## the gas-phase dissociative ionization e⁻ + LaBr → La⁺ + Br + 2 e⁻
PBE0-D3(BJ)//ωB97X-D3(BJ) results
remark: not checked against measurements; includes a large, rough spin-orbit shift; a ground state's spin is unsure; an atom's spin-orbit lowering may be too small
thermodynamic threshold energy at 0 K: 9.96 eV

## gas-phase dissociative ionization e⁻ + AlH(NHtBu) → AlH⁺ + NHtBu + 2 e⁻
ωB97M-V//ωB97X-D3(BJ) results
remark: not checked against measurements
thermodynamic threshold energy at 0 K: 10.84 eV

## gas-phase dissociative electron attachment e⁻ + P(OEt)2 → P(OEt)⁻ + OEt
B2GP-PLYP-D3(BJ)//ωB97X-D3(BJ) results
remark: not checked against measurements; a structure keeps a stray imaginary mode
thermodynamic threshold energy at 0 K: 2.97 eV

## dissociative ionization of gaseous TeO$_{2}$F$_{2}$ into TeO$_{2}$F + F⁺ + 2 e⁻ by electron impact
ωB97M-V//ωB97X-D3(BJ) results
remark: not checked against measurements
thermodynamic threshold energy at 0 K: 20.76 eV

## dissociative electron ionisation of an isolated PtOCl$_{2}$ molecule into PtOCl⁺, atomic chlorine and 2 outgoing electrons
PBE0-D3(BJ)//ωB97X-D3(BJ) results
remark: not checked against measurements; a ground state's spin is unsure
thermodynamic threshold energy at 0 K: 12.66 eV

## the gas-phase dissociative electron attachment e⁻ + dmbd → CH3C(CH2)C(CH)CH3 + H⁻, parent molecule: 2,3-dimethyl-1,3-butadiene
B2GP-PLYP-D3(BJ)//ωB97X-D3(BJ) results
remark: not checked against measurements
thermodynamic threshold energy at 0 K: 4.21 eV

## dissociative electron ionisation of an isolated CClBr$_{2}$ molecule into CClBr⁺, atomic bromine and 2 outgoing electrons
r2SCAN-D4//ωB97X-D3(BJ) results
remark: not checked against measurements
thermodynamic threshold energy at 0 K: 11.19 eV

## dissociative electron attachment to gas-phase CCl$_{2}$Br yielding Cl⁻ and CClBr
ωB97M-V//ωB97X-D3(BJ) results
remark: not checked against measurements
thermodynamic threshold energy at 0 K: -0.68 eV

## gas-phase dissociative ionization e⁻ + HfEt(NMe2)2 → Hf(NMe2)2 + C2H5⁺ + 2 e⁻
r2SCAN-D4//ωB97X-D3(BJ) results
remark: not checked against measurements
thermodynamic threshold energy at 0 K: 11.20 eV

## gas-phase ion-pair formation e⁻ + Rh(acac)2 → Rh(acac)⁺ + acac⁻ + e⁻, acac: acetylacetonato
ωB97M-V//ωB97X-D3(BJ) results
remark: not checked against measurements
thermodynamic threshold energy at 0 K: 8.21 eV

## gas-phase dissociative electron attachment e⁻ + C5Me5H → C9H13 (SMILES CC1=C(C)C(C)=C(C)[CH]1) + CH3⁻, parent molecule: pentamethylcyclopentadiene
B2GP-PLYP-D3(BJ)//ωB97X-D3(BJ) results
remark: not checked against measurements
thermodynamic threshold energy at 0 K: 2.87 eV

## gas-phase dissociative electron attachment e⁻ + BMe2(AsH3) → BMe2⁻ + AsH3
CCSD(T)//ωB97X-D3(BJ) results
remark: not checked against measurements; the neutral has a lower form
thermodynamic threshold energy at 0 K: 0.30 eV